Task: estimate the HSE06 result for the (110) surface of Co2GaGe (Fm-3m) (8.1 Å film).
Answer: computed bandgap energy 0.00 eV

Q: What does PET-OMat-S (machine-learned potential) give for monoclinic Sc₂V₂As₃PO₁₆ (Cm, no. 8)?
A: The volume per atom is 12.5 Å³ per atom.

Task: estimate the PBEsol result for orthorhombic Mg₂MnO₃ (Immm, no. 71) (remark: doubtful: it relaxed to a cell whose proportions differ from the given one's by over 8%).
Answer: largest local magnetic moment (spin contribution) 4.152 μB

Q: What does CHGNet 0.3.0+D3(BJ) (machine-learned potential) give for SrMgSi (Pnma)?
A: The volume per atom is 24.1 Å³ per atom.

Q: What does HSE06 give for the (110) face of tetragonal Zr₂InAl (P4/mmm, no. 123) (8.6 Å film)?
A: The DOS within ~0.2 eV of EF is 0.637 states/eV per atom.

Q: What does optB86b-vdW give for a sheet of AsS2 (C2) (2 layers) (remark: doubtful: the cells may differ in a second way, such as a distortion that only some of them made, so their differences needn't come from the stated change)?
A: The electron affinity (EA) is 3.71 eV.

Q: What does r2SCAN give for the (100) face of tetragonal RhCo₈ (I4/mmm, no. 139) (3.7 Å film)?
A: The work function is 4.30 eV.

Q: What does HSE12s give for the (101) face of tetragonal Ba₂CaCu₂ZnO₆ (P4/mmm, no. 123) (3.7 Å film) (remark: doubtful: it includes the strain energy of another functional's geometry)?
A: The surface energy σ is 0.64 J/m2.

Task: estimate the r2SCAN+SOC result for Sc6ZnTe2 (P-62m).
Answer: DOS within ~0.4 eV of EF 1.034 states/eV per atom

Task: estimate the BEEF-vdW result for a neutral Pt-on-Au antisite (site 5 of 5) in PtAu15 (P-6m2) (32-atom cell).
Answer: DOS within ~0.4 eV of EF 0.338 states/eV per atom

Task: estimate the PBEsol+SOC result for the (100) face of zircon-type GdVO₄ (3.6 Å film).
Answer: electron affinity (EA) 4.02 eV

Task: estimate the LDA result for a neutral vacant As site (site 3 of 4) in triclinic In₇P₂As₄Sb (P1, no. 1) (42-atom cell).
Answer: computed E_gap (HOMO-LUMO) 0.000 eV

Q: What does MACE-MPA-0 (machine-learned potential) give for the (311) face of alpha-Cr (8.9 Å film)?
A: The surface energy σ is 3.69 J/m2.
In experiments on Cr (bcc, Im-3m), the mean surface energy is 2.2 J/m².

Q: What does r2SCAN give for orthorhombic YNiAl₂ (Cmmm, no. 65)?
A: The computed bandgap energy is 0.00 eV.

Task: estimate the MACE-MPA-0 (machine-learned potential) result for Sc5In2Al (I4/mmm) (remark: doubtful: it relaxed to a cell whose proportions differ from the given one's by over 8%).
Answer: bulk modulus K 62 GPa

Q: What does PBEsol+DMFT give for orthorhombic Mn₂Fe₂PdNi (Amm2, no. 38)?
A: The highest long-lived on-site d-electron moment in the paramagnetic (PM) phase is 2.263 μB and the largest instantaneous d-electron local moment is 2.894 μB.

Task: estimate the r2SCAN result for a Mn-on-Cu substitution in tetragonal ScNiCu (I4mm, no. 107) (1 in 9).
Answer: a 3.205 angstrom, c lattice constant 8.428 angstrom, mean distance between the dopant and its 14 nearest neighbours 2.843 angstrom and change in cell volume per atom 1.212 %

Q: What does HSE06 give for Y3Sc2 (C2/c) (remark: doubtful: it includes the strain energy of another functional's geometry)?
A: The formation energy is 0.03 eV atom⁻¹.

Task: estimate the HSEsol result for the (001) face of monoclinic FeCr₂S₄ (C2/m, no. 12) (15.3 Å film).
Answer: computed bandgap energy 0.00 eV

Task: estimate the PBEsol result for the (010) face of monoclinic Al₂Ge₂O₇ (P2₁/c, no. 14) (9.6 Å film).
Answer: surface energy σ 1.10 J/m2

Q: What does r2SCAN give for a Zn-on-Al substitution in orthorhombic Ga₃AlP₃As (Pmm2, no. 25) (1 in 4)?
A: The ΔE_sub is 1.45 eV.

Q: What does PBEsol give for cubic Pd₆BBi₂ (Fm-3m, no. 225)?
A: The lowest optical phonon frequency at Γ (imaginary shown as negative) is 55.14 cm⁻¹.

Task: estimate the r2SCAN result for cubic NaCrF₆ (Fm-3m, no. 225).
Answer: total magnetic moment per atom 0.12 μB per atom

Q: What does r2SCAN give for an Al-on-Zn substitution in tetragonal Sc₃Cu₂Zn (P4/mmm, no. 123) (1 in 4)?
A: The DOS within ~0.4 eV of EF is 0.703 states/eV per atom.